DFT results

DFT-PBEsol run on Cs₄PF (Pmn2₁) finished: cell length a = 5.658 Å, unit cell dimension b = 8.656 Å, lattice parameter c = 10.70 Å, mass density = 3.685 g cm⁻³, mean distance to the closest neighbouring atom = 3.006 Å, shortest interatomic contact = 2.837 Å
DFT (LDA) run on TaMoS₂Se₂ (P6̄m2) finished: DOS near E_F (about ±0.4 eV) = 0.375 states/eV per atom
PET-OMAD-S (machine-learned potential) run on Ga₂AlPSb₂ (P3m1) finished: incompressibility = 56 GPa
PET-OMat-S (machine-learned potential) run on NbCu (P6₃/mmc), (101̄0) surface, 13.8 Å slab finished: surface energy γ = 1.1 J/m²
DFT (LDA) run on 3R-indium monoselenide, isolated sheet, 2 ML finished: ionization potential (IP) = 5.9 eV
PBE+D3(BJ) run on HfTaSe₂Te₂ (Pm) finished: mean layer spacing = 6.357 Å
PBEsol0 run on Mg₄CdCuO₆ (P2/m) finished: theoretical occupied-unoccupied gap = 3.617 eV, largest local magnetic moment (spin contribution) = 0.699 Bohr magnetons
PET-OMAD-S (machine-learned potential) run on Hf₂Ti₂CN (Pm) finished: G_VRH = 118.2 GPa, Young's modulus (Voigt–Reuss–Hill average) = 291.2 GPa, VRH Poisson's ratio = 0.231
DFT-PBEsol run on auricupride (Cu₃Au) finished: DOS near E_F (about ±0.2 eV) = 0.296 states/eV per atom, mean Fermi velocity ⟨v_F⟩ = 8.492 10⁵ m/s
DFT (r2SCAN) run on LaY2AlO6 (R3) finished: cell length a = 5.637 Å, lattice parameter c = 14.77 Å
DFT-PBEsol run on CdO (Fm-3m), (110) surface, 11.8 Å film (remark: doubtful) finished: DOS near E_F (about ±0.2 eV) = 0.134 states/eV per atom
rSCAN run on AlAs (aluminum arsenide), (110)-oriented slab, slab thickness of about 12 Å finished: theoretical E_g (direct) = 1.938 eV
DFT (LDA) run on zinc-blende aluminum nitride, (110) surface, 10.9 Å slab finished: CBM depth below vacuum = 3.3 eV; vs lab value: AlN (wurtzite, P63mc): electron affinity = 1.9 eV (298 K)
DFT-PBEsol run on B2 ruthenium aluminide (Pm3̄m), (110) surface, 10.6 Å slab finished: work function Φ = 4.8 eV
DFT-PBE run on B1 hafnium carbide, (001) surface, 4.7 Å slab finished: DOS near E_F (about ±0.2 eV) = 0.127 states/eV per atom
r²SCAN+D3(BJ) run on ZrSnSe4 (P-3m1), Ga substituting for Sn, 1 in 4 (remark: doubtful: the moment doesn't fit the electron count, so bands are partly filled on this k-mesh) finished: total spin moment m_s of the cell = 0.882 Bohr magnetons, largest local magnetic moment (spin contribution) = 0.076 Bohr magnetons